First-principles data

When RhCl(CO)$_{2}$* dissociation into RhCl(CO)* and CO* on Rh(211) with 7.5 preadsorbed NH per nm² (supercell area of 1.07 nm²) is calculated with harmonic transition-state theory on rev-vdW-DF2 (remark: this method missed its lab check on clean surfaces' barriers; the layer rearranges into a higher form than its reference, and a lower one may exist; an adsorbed state may be short-lived; may be too fast, as any rise to the separated fragments isn't counted), the log10 of the rate constant of the forward reaction in s⁻¹ at 200 °C is 11.4, the log10 of the rate constant of the forward reaction in s⁻¹ at 300 °C is 11.7 and the log10 of the rate constant of the forward reaction in s⁻¹ at 400 °C is 11.9.